At the HSE level, Cr<sub>4</sub>MoHf [No. 216] shows a DOS near E<sub>F</sub> (about ±0.4 eV) of 0.618 states/eV per atom.
According to r²SCAN+rVV10, the (110) surface of Fe2Nb2O7 [C2/m] (10.0 Å film) has a magnetization M of 0.7 μ_B/atom.
According to rVV10, a nanosheet of Ga<sub>3</sub>In<sub>3</sub>SeTe<sub>5</sub> [No. 8] (1 layer thick) (remark: doubtful) has an E<sub>vac</sub> − E<sub>VBM</sub> of 5.2 eV.
At the HSE level, a neutral Zr-on-Zn antisite defect in GaZnZr<sub>4</sub> [No. 124] (supercell size: 24 atoms, reference: pure elements) (remark: doubtful: it includes the strain energy of another functional's geometry) shows a ΔE<sub>f</sub> of 1.0 eV.
At the r²SCAN level, Mg substituting for Ca (site 1 of 2) in Ca2Al3Si4 [P21] (1 in 8) shows a substitutional energy of 1.5 eV.
According to HSE, the (11-20) surface of FeBaTeO<sub>6</sub> [No. 149] (film 7.6 angstroms in thickness) (remark: doubtful: the k-mesh, or the interpolation on it, may be too coarse) has an E<sub>vac</sub> − E<sub>CBM</sub> of 7.2 eV.
At the HSE level, a (100) film of Pb2SnS3 (about 8 Å thick ({110} on the underlying cubic axes)) shows a calculated min. direct gap of 1.736 eV.
At the v2-sregTM level, a neutral Al vacancy (site 2 of 3) in Al5P2Sb3 [I-4m2] (50-atom cell) shows a total spin magnetic moment of the cell of 1.086 Bohr magnetons and a maximum local spin moment of 0.072 Bohr magnetons.
According to WC, InCd<sub>2</sub>SbO<sub>6</sub> [No. 146] has a calculated largest gap near E<sub>F</sub> of 0.725 eV and a calculated electronic gap between occupied and empty levels of 0.725 eV.
At the GGA-PBEsol level, AuMg<sub>4</sub>O<sub>5</sub> [No. 87] shows a DOS near E<sub>F</sub> (about ±0.4 eV) of 0.163 states/eV per atom.
According to r²SCAN+rVV10, a neutral Fe-on-Nb antisite in Ba2FeNbO6 [P4/mmm] (40-atom cell, from the pure elements) (remark: not the ground state) has a ΔE<sub>f</sub> of 5.6 eV.
According to GGA-PBEsol, CdRb<sub>2</sub>F<sub>4</sub> [No. 139] has a m<sub>e</sub>* of 0.51 m0.
According to optPBE-vdW, Mo<sub>3</sub>B<sub>4</sub> [No. 71] has a DOS near E<sub>F</sub> (about ±0.4 eV) of 0.424 states/eV per atom.
At the HISS level, a (001) thin film of Cu<sub>8</sub>AgPt<sub>3</sub> (approx. thickness: 13 Å, orientation: {111} (parent cubic basis), substitution: Ni for outermost Cu) shows a spin polarization around the Fermi energy of 2.15 %.
At the r²SCAN+SOC level, the (100) surface of GaIr<sub>2</sub>CaSi [No. 129] (film 4.1 angstroms in thickness) shows a specific surface energy of 1.6 J/m2.
According to PET-OMAD-S (machine-learned potential), the (10-10) surface of AlCu<sub>5</sub> [No. 189] (film 3.8 angstroms in thickness) has a specific surface energy of 1.9 J/m2.